DFT results

Mn2AlAu (P4/mmm)
functional: PBEsol
mean density of states in a window of roughly ±0.2 eV centred on E$_{F}$: 0.718 states/eV per atom
average v$_{F}$: 2.784 10⁵ m/s
spin polarization ratio near the Fermi energy: -48.20 %
highest spin moment of any atom: 2.881 μB
orbital contribution to the magnetic moment of the most magnetic element: 0.026 μB

hexagonal MgSc$_{2}$N (P6$_{3}$/mmc), +1.5% equibiaxial strain in (0001)
functional: r²SCAN
lattice parameter along the a axis: 3.286 Å
lattice parameter c: 15.69 Å
theoretical density: 2.902 g/cm3
average nearest-neighbor distance: 2.506 Å
shortest bond length from Mg to its first coordination sphere: 3.286 Å
longest Mg bond length in the first coordination shell: 3.316 Å

BiGe6As (R3m)
functional: PET-OMat-S (machine-learned potential)
elastic tensor component C$_{11}$: 28.07 GPa
elastic tensor component C$_{12}$: 73.71 GPa
elastic tensor component C$_{13}$: 33.20 GPa
elastic tensor component C$_{33}$: 52.12 GPa
elastic tensor component C$_{44}$: -84.22 GPa

trigonal Mg$_{2}$PbF$_{6}$ (P-31m)
functional: r²SCAN
Voigt–Reuss–Hill shear modulus: 31.37 GPa
E$_{Hill}$: 82.85 GPa
elastic tensor component C$_{11}$: 128.8 GPa
elastic tensor component C$_{12}$: 61.88 GPa
elastic tensor component C$_{13}$: 58.32 GPa

tetragonal CsZnBi (P4/nmm)
functional: r2SCAN+rVV10
mean density of states in a window of roughly ±0.2 eV centred on E$_{F}$: 0.132 states/eV per atom

tetragonal Lu$_{2}$Pt$_{5}$Si$_{2}$ (P4/mmm)
functional: HSEsol
volume per atom: 16 Å^3/atom

triclinic W$_{2}$Ga$_{3}$ (P-1)
functional: PBEsol
remark: doubtful: it relaxed to a cell whose proportions differ from the given one's by over 8%
E$_{f}$: 0.1 eV per atom

tetragonal Ta$_{5}$Cu (P4/mmm)
functional: r²SCAN
theoretical density: 15.78 g/cm3
average nearest-neighbor distance: 2.790 Å
lattice parameter along the a axis: 3.300 Å
lattice parameter c: 9.358 Å
average distance from the Ta site to its 14 nearest neighbors: 3.002 Å

α-TeO$_{2}$, +2% equibiaxial strain in (001)
functional: r²SCAN
effective mass of electrons: 0.95 mₑ

orthorhombic Ag$_{7}$Al (Fmmm)
functional: GFN1-xTB (tight binding)
softest optical mode frequency at q = 0 (negative if unstable): 54.15 cm^-1

orthorhombic MnRu$_{5}$Co$_{6}$ (Cmmm)
functional: PBEsol
E$_{f}$: 0.1 eV per atom

monoclinic TaPtSe$_{3}$Te (Cm), -2% equibiaxial strain in (100)
functional: r2SCAN+D3(BJ)
volume per atom: 23 Å^3/atom

zinc-blende MoN
functional: HSE06
mean density of states in a window of roughly ±0.2 eV centred on E$_{F}$: 0.793 states/eV per atom

tetragonal InAu$_{2}$Sb (P4/mmm)
functional: optB88-vdW
volume per atom: 24 Å^3/atom

tetragonal Ca$_{4}$Hf$_{3}$O$_{10}$ (I4/mmm)
functional: HSE06
theoretical minimum direct band gap: 5.577 eV

trigonal Ti$_{3}$Si$_{5}$C$_{8}$ (P3m1), +1% equibiaxial strain in (11-20)
functional: HSE06
volume per atom: 11 Å^3/atom

monoclinic C$_{7}$H$_{6}$Bi$_{2}$ (P2$_{1}$)
functional: r2SCAN+rVV10
remark: doubtful
direction-averaged hole mass m$_{h}$ (harmonic mean): 0.875 mₑ

tetragonal MnNi$_{6}$Al (P4/mmm)
functional: r²SCAN
volume per atom: 11 Å^3/atom

triclinic SnAu$_{2}$H$_{8}$ (P-1)
functional: r2SCAN-L
theoretical VBM–CBM gap: 0.0 eV

orthorhombic KNaTa$_{2}$O$_{6}$ (Amm2)
functional: HSE06@PBE
theoretical minimum direct band gap: 4.173 eV

monoclinic V$_{3}$Rh$_{2}$ (C2/c)
functional: optPBE-vdW
mean density of states in a window of roughly ±0.4 eV centred on E$_{F}$: 1.170 states/eV per atom

orthorhombic Li$_{3}$PSe$_{4}$ (Pmn2$_{1}$)
functional: LDA
remark: doubtful: it includes the strain energy of another functional's geometry
E$_{f}$: -0.8 eV per atom

AuGe4 (P3121), on the lattice of IrGe4
functional: PBEsol
mean density of states in a window of roughly ±0.4 eV centred on E$_{F}$: 0.391 states/eV per atom

stannite-type Cu$_{2}$ZnGeTe$_{4}$
functional: r²SCAN
volume per atom: 27 Å^3/atom